Computed values

At the HSE06 on r2SCAN+rVV10 geometries level, bulk tetragonal (P4mm) BaTiO3 (at -0.6% biaxial strain in its (001) plane) (remark: not checked against measurements) shows a computed E_gap of 3.4 eV. According to r2SCAN+rVV10, polar orthorhombic (Pca21) Hf₀.₅Zr₀.₅O₂ with Mg on 3.12% of the cation sites and compensating vacancies on 1.56% of the O sites ((111) film at +2% biaxial strain, one quasi-random Zr16Hf15MgO63 cell) (remark: not checked against measurements) has a computed E_gap (counting any defect levels) of 4.1 eV.